First-principles data

Au at an interstitial site (Auᵢ) in monoclinic hafnium dioxide (charge 0, spin 1/2, about C1 symmetry, nucleus: O with 4 Hf at 2.13 to 2.33 Å, 2.95 Å from the atom with the most spin) was studied in PBEsol on HSE06 geometries (remark: this charge is never the stable one), where its isotropic hyperfine parameter a for ¹⁷O equals -8.56 MHz, its ¹⁷O dipolar hyperfine coupling T (A∥ = a_iso + 2T) equals -4.77 MHz and its N↑ − N↓ in the atom's Voronoi cell equals 0.039 electrons.

Within r2SCAN on HSE06 geometries, Pt at an interstitial site (Ptᵢ) in α-quartz silicon dioxide (P3₂21, No. 154) (charge +1, spin 1/2, about C2 symmetry, nucleus: O with 2 Si at 1.61 to 1.63 Å, 2.67 Å from the atom with the most spin, mean of 2 alike) (remark: in a test radical the isotropic part was over 25% off the all-electron value) is found to have an isotropic hyperfine parameter a for ¹⁷O of -22.2 MHz and a ¹⁷O dipolar hyperfine coupling T (A∥ = a_iso + 2T) of -3.33 MHz.

A vacancy–H defect pair (V_{O}–Hᵢ) in α-aluminium oxide (charge 0, spin 1/2, about C1 symmetry, nucleus: O with 4 Al at 1.85 to 1.96 Å, 1.87 Å from the atom with the most spin) was studied in r2SCAN on HSE06 geometries (remark: this charge is never the stable one; in a test radical the isotropic part was over 25% off the all-electron value), where its isotropic hyperfine parameter a for ¹⁷O equals -43.6 MHz and its ¹⁷O dipolar hyperfine coupling T (A∥ = a_iso + 2T) equals -3.78 MHz.